First-principles data

Pa2C2S [P-3m1] by r2SCAN -> net magnetization 0.00 μB per atom
ThCl (thorium monochloride) [No. 129] by r2SCAN -> net magnetization 0.06 μB per atom
LiB<sub>3</sub>O<sub>5</sub> (LBO) [No. 122] by r2SCAN -> net magnetization 0.00 μB per atom
Pd<sub>3</sub>Pt<sub>3</sub>Ti<sub>2</sub> [No. 166] by r2SCAN -> net magnetization 0.00 μB per atom
Cd<sub>3</sub>Lu<sub>2</sub>Sn<sub>3</sub> [No. 69] by LDA -> net magnetization 0.00 μB per atom
LiPaRh<sub>2</sub> [No. 225] by r2SCAN -> net magnetization 0.00 μB per atom
AgIPb<sub>4</sub>Te<sub>4</sub> [No. 87] by r2SCAN+rVV10 -> net magnetization 0.00 μB per atom
AsBi<sub>2</sub>SeTh<sub>2</sub> [No. 99] by PBEsol -> net magnetization 0.00 μB per atom
BiKMg<sub>2</sub>Te [No. 107] by r2SCAN+rVV10 -> net magnetization 0.00 μB per atom
Ag<sub>2</sub>BaTl [No. 194] by r2SCAN -> net magnetization 0.00 μB per atom
O<sub>6</sub>Rb<sub>2</sub>UZr [No. 123] by r2SCAN -> net magnetization 0.00 μB per atom
ZnSiSbAs [Cc] by r2SCAN -> net magnetization 0.00 μB per atom
As<sub>2</sub>CsPd<sub>2</sub> [No. 123] by r2SCAN (remark: the magnetic order is undecided) -> net magnetization 0.00 μB per atom
BaTl<sub>2</sub> [No. 194] by r2SCAN -> net magnetization 0.00 μB per atom
As<sub>3</sub>Mo<sub>3</sub>Na<sub>2</sub> [No. 187] by r2SCAN+rVV10 -> net magnetization 0.00 μB per atom
ReTe<sub>2</sub>W [No. 174] by r2SCAN+rVV10 (remark: the magnetic order is undecided) -> net magnetization 0.05 μB per atom
AuIn<sub>4</sub>IrLi [No. 123] by PBE -> net magnetization 0.00 μB per atom
Li<sub>2</sub>S<sub>3</sub>Si [No. 44] by r2SCAN -> net magnetization 0.00 μB per atom
B<sub>2</sub>Co<sub>2</sub>LaN [No. 139] by r2SCAN -> net magnetization 0.00 μB per atom
PbS<sub>2</sub>Tl<sub>2</sub> [No. 166] by optB86b-vdW -> net magnetization 0.00 μB per atom
CaTb4Si3O13 [P63] by r2SCAN (remark: 4f moments left out) -> net magnetization 0.00 μB per atom
CaHfNa<sub>2</sub>O<sub>4</sub> [No. 8] by r2SCAN -> net magnetization 0.00 μB per atom
AlO<sub>3</sub>Sb [No. 148] by r2SCAN+rVV10 -> net magnetization 0.00 μB per atom
HMoNbO<sub>6</sub> [No. 4] by r2SCAN -> net magnetization 0.00 μB per atom